Computed values

With AMSET without the carriers' screening of phonons (r2SCAN's bands fitted to HSE06's, with spin-orbit coupling), we obtain for SrTe2 (I4/mcm) a p-type Seebeck coefficient S (10¹⁹ cm⁻³, 600 K, AMSET) of 296 μV/K, a hole mobility μh at 600 K along the second-highest-mobility axis (AMSET) of 43 cm²/(V s), a 1/τ_POP (holes, pure crystal, 600 K) of 142.7 per ps, a ratio of POP to total scattering rate for holes in the pristine crystal at T = 600 K of 97 %, a p-type power factor anisotropy at 600 K (AMSET, best-axis peak over worst-axis value at the same doping) of 8.0 and a doping-optimised p-type AMSET power factor along the most favourable axis at 600 K of 9.0 μW/(cm K²).